DFT results

Crystal & Symmetry & System & experiment & Method & Remark & Result \\
\hline
orthorhombic Al3Ni5 & Cmmm & silver-on-nickel substitution (next to 6 Al and 7 Ni), site fraction 1/20 & - & hybrid DFT (HSE06) & - & substitution energy 1.73 eV \\
rhombohedral CoSe & R3m & - & - & hybrid DFT (HSE06) & - & density of states N(E) averaged over approximately EF ± 0.4 eV 0.405 states/eV per atom \\
Nb6PdGa & Pm-3 & neutral Nb-on-Ga antisite, 32-atom cell & - & hybrid DFT (HSE06) & - & density of states N(E) averaged over approximately EF ± 0.4 eV 0.934 states/eV per atom \\
rhombohedral HfSe2 & R-3m & 2D sheet, 1 layer thick & bulk HfSe2 (P-3m1): band gap 1.13 eV & SCAN+rVV10 & - & computed band gap 0.90 eV \\
(110)-oriented tetragonal AlW4Ta5 surface & P4/mmm & film thickness 6.9 Å & - & DFT-PBEsol & - & WF 4.91 eV \\
triclinic FeZnPO5 & P-1 & antimony-on-phosphorus substitution, site fraction 1/4 & - & DFT (LDA) & - & net spin magnetisation per cell 0.000 μ_B; maximum atom-resolved spin moment 3.912 μ_B \\
tetragonal Ga4Cd3PtSr2 & P-4m2 & - & - & DFT-PBEsol & - & density of states N(E) averaged over approximately EF ± 0.4 eV 0.439 states/eV per atom \\
tetragonal Ga2CuLiSe4 & I-42m & silicon-on-gallium substitution, site fraction 1/10 & - & hybrid DFT (HSE06) & - & substitution energy 2.14 eV \\
tetragonal Pt2Rh5 & I4/mmm & - & - & DFT-PBEsol & - & second-order elastic constant C33 438.7 GPa; second-order elastic constant C44 152.6 GPa; Poisson's ratio (Voigt–Reuss–Hill average) 0.294; aggregate compressional wave velocity VP 5.592 km s⁻¹; polycrystalline transverse sound velocity 3.021 km s⁻¹; Debye temperature from elastic constants 417.1 K \\
wurtzite ZnSe & P63mc & Fe substituting for Zn, 12.5% Fe & - & r2SCAN+rVV10 & - & net spin magnetisation per cell 4 μ_B; maximum atom-resolved spin moment 3.436 μ_B \\
orthorhombic Ti2NbHfO8 & Cmmm & - & - & PBEsol+DMFT & - & largest paramagnetic-state d-shell local moment at long times 0.655 μ_B; maximum instantaneous local moment of a d shell 1.495 μ_B; quasiparticle mass enhancement factor m*/mb 2.123 \\
Mn2Al & I4/mmm & Mg substituting for Mn, 1 in 18 & - & r2SCAN+rVV10 & doubtful: the average over energy may be far from the value at the Fermi level itself, and can even change the other way & density of states N(E) averaged over approximately EF ± 0.4 eV 0.808 states/eV per atom \\
(110)-oriented cubic OsLaRa2O6 surface & Fm-3m & film thickness 6.1 Å & - & PBEsol+SOC & not the ground state & electron affinity χ 2.70 eV \\
Ga2AlNAs2 & Cm & (010) surface, 3.7 Å film & - & HISS & doubtful: it includes the strain energy of another functional's geometry & surface energy 0.50 J/m^2 \\
rhombohedral ZrVCN & R-3m & neutral zirconium on the vanadium site, 32-atom supercell & - & hybrid DFT (HSE06) & - & density of states N(E) averaged over approximately EF ± 0.4 eV 0.287 states/eV per atom \\
tetragonal Mo4Ta3Ti & P4/mmm & - & - & hybrid DFT (HSE06) & - & density of states N(E) averaged over approximately EF ± 0.4 eV 0.859 states/eV per atom \\
triclinic AgCN4H4 & P-1 & neutral nitrogen on the silver site, 40-atom supercell, referenced to the pure elements & - & r2SCAN+D4 & - & formation enthalpy 3.76 eV \\
calcium titanate-type Al2MgO4 & - & carbon-on-oxygen substitution (next to 3 Al), doped with 6.25% carbon & - & AM05 & - & net spin magnetisation per cell 1.999 μ_B; maximum atom-resolved spin moment 0.729 μ_B \\
(0001)-oriented rhombohedral AuPd3Sb8 surface & R-3 & film thickness 3.8 Å & - & hybrid DFT (HSE06) & doubtful & WF 4.25 eV \\
Pd4Pt4Si & Cm & - & - & DFT (r2SCAN) & doubtful: the cell and its end members may not have kept one structure & ΔH_mix relative to Pd8Si (I4/mmm) and Pt8Si (I4/mmm) -19.13 meV per atom \\
YMn2PN & Cmcm & (100) surface, 7.1 Å film & - & SOGGA & doubtful: it includes the strain energy of another functional's geometry & surface energy 2.31 J/m^2 \\
(11-20)-oriented rhombohedral NiSrF6 surface & R-3m & film thickness 3.6 Å & - & DFT (r2SCAN) & - & ionization energy 9.07 eV \\
Ta2WAlC2 & P3m1 & - & - & r2SCAN+SOC & - & density of states N(E) averaged over approximately EF ± 0.4 eV 0.394 states/eV per atom \\
triclinic GaIn6As6Sb & P1 & neutral native indium interstitial, 28-atom supercell, referenced to the pure elements & - & hybrid DFT (HSE06) & doubtful & formation enthalpy 2.60 eV \\
(001)-oriented monoclinic Pt6Y2Si surface & C2/m & film thickness 11.7 Å & - & DFT-PBEsol & - & surface energy 1.08 J/m^2 \\
orthorhombic CuIr & Fddd & - & - & DFT-PBEsol & - & bulk modulus B0 271 GPa \\
tetragonal CoLaAs2 & P4/nmm & - & - & DFT-PBEsol & - & net magnetic moment μ 0.08 μB per atom \\
(110)-oriented tetragonal Sn4Au5Cu surface & I4 & film thickness 17.8 Å & - & DFT-PBEsol & - & density of states N(E) averaged over approximately EF ± 0.2 eV 0.410 states/eV per atom \\
monoclinic GaAl3Cu4O8 & C2/m & - & - & SevenNet-l3i5 (machine-learned potential) & - & V/N 10.5 Å^3/atom \\
hexagonal UB2 & P6/mmm & niobium-on-uranium substitution, site fraction 1/12 & - & r2SCAN-L & - & density of states N(E) averaged over approximately EF ± 0.4 eV 0.962 states/eV per atom \\
orthorhombic Fe12B5Si & Immm & neutral silicon on the iron site (14-fold site), 36-atom supercell, referenced to the pure elements & - & DFT (LDA) & doubtful: it includes the strain energy of another functional's geometry & formation enthalpy 0.98 eV \\
orthorhombic TaHf3N4 & Pmm2 & neutral interstitial carbon atom, 32-atom supercell, referenced to the pure elements & - & PET-MAD-S 1.6 (machine-learned potential) & - & formation enthalpy 4.66 eV \\